DFT results

Compound, Space group, Theory, Remark, Mixing energy relative to SnSi3O8 and SnGe3O8 in the P2/m structure [meV atom⁻¹]
SnSiGe2O8, P2/m, revTPSS, doubtful: it includes the strain energy of another functional's geometry, 13.52